1. YScAlN3 (P3m1): PBEsol (remark: doubtful: the gap is so narrow that the bands may be inverted) orientationally averaged effective hole mass (harmonic average) 0.423 mₑ
2. Au3Cu (I4/mmm), -2.4% biaxial strain in the (100) plane: PET-OMAD-S (machine-learned potential) lowest optical-branch frequency at the BZ center (negative for an imaginary mode) 86.62 cm⁻¹
3. MgO, [111] axis strained by +1.5%, remaining dimensions unchanged: r2SCAN E(ε) − E(0) 2.252 meV atom⁻¹, stress along the uniaxial loading direction (positive for tension) 5.648 GPa
4. Ba2HfFeO6 (Fm-3m): SCAN DOS within ~0.2 eV of E_F 0.145 states/eV per atom, spin polarisation in the vicinity of the Fermi level 100 %, largest single-site spin moment (m_max) 3.536 μ_B
5. ScBi2O4Br (P4/mmm): PET-MAD-S 1.6 (machine-learned potential) (remark: without LO-TO splitting) highest phonon wavenumber at q = 0 (without LO–TO splitting) 564 cm⁻¹
6. TiSi2S6 (P-31m): HSE06 volume per atom 17 Å3/atom
7. ordered In0.8Al0.2Sb (Imm2): B3LYP computed minimum direct energy gap 0.671 eV
8. MgCd3O4 (P-43m), +1.5% uniaxial strain along [110]: MACE-MPA-0+D3(BJ) (machine-learned potential) (remark: without LO-TO splitting) highest phonon wavenumber at q = 0 (without LO–TO splitting) 494 cm⁻¹
9. Rb2NaRhI2Br4 (C2/m): optB88-vdW (remark: doubtful: the cell and its end members may not have kept one structure) mixing enthalpy with respect to P-3m1 Rb2NaRhBr6 and P-3m1 Rb2NaRhI6 -5.751 meV atom⁻¹
10. SnPtS3Te (P3m1): rVV10 elastic tensor component C33 33.62 GPa, elastic tensor component C44 14.13 GPa, Hill-averaged Poisson ratio 0.303
11. RhPt2Zn3 (P4/mmm): MACE-MPA-0 (machine-learned potential) ΔH_f -0.5 eV per atom
12. MgCdInBi (Pmmm): LDA (VWN) computed band gap E_g 0.0 eV
13. inverse perovskite Sr3SnO, uniaxial strain ε = -0.8% along [001]: SCAN computed band gap E_g 0.0 eV
14. RbFeSe2 (C2/c), +1.6% biaxial strain parallel to (010), zero out-of-plane strain: LDA largest single-site spin moment (m_max) 2.940 μ_B; vs experiment: unstrained RbFeSe2 (C2/c): ordered moment 2.66 μB (for Fe, moment perpendicular to chain)
15. Co2RuAl3 (P4/mmm): AM05 DOS within ~0.2 eV of E_F 0.465 states/eV per atom
16. FeRh2In (P4/mmm), [100] axis strained by -4.5%, remaining dimensions unchanged: HSE06 lowest optical-branch frequency at the BZ center (negative for an imaginary mode) 143.9 cm⁻¹
17. Zn3InAlS6 (R3m), on the lattice of Zn3GaAlS6: GAM computed band gap E_g 0.4 eV
18. Zn2PbSiSbP3 (P1): TASK computed minimum direct energy gap 0.793 eV
19. Ti3Ru4Cu (R-3m), in the Ti3Ru4Al lattice: rev-vdW-DF2 DOS within ~0.2 eV of E_F 0.709 states/eV per atom
20. FrBiBr6 (R-3), +2.25% biaxial strain in the (11-20) plane, other dimensions held: PBE0-1/3+SOC computed band gap E_g 2.5 eV
21. TiMo3 (Fm-3m): r²SCAN+D3(BJ)-ATM DOS within ~0.2 eV of E_F 0.772 states/eV per atom, average band velocity magnitude at E_F 5.757 10⁵ m/s, direction-averaged ω_p 7.483 eV, ρ × λ (directional average) 6.456 10⁻¹⁶ Ω m², structural energy difference relative to the Immm form 30.50 meV atom⁻¹
22. FrCdCl3 (P63/mmc): r²SCAN+SOC ΔH_f -1.8 eV per atom
23. CdPbSSe (R3m): r2SCAN ΔH_f -0.6 eV per atom
24. HgGaAlS3Se (P1), under biaxial strain of -3% in the (010) plane: HSE06 computed minimum direct energy gap 2.502 eV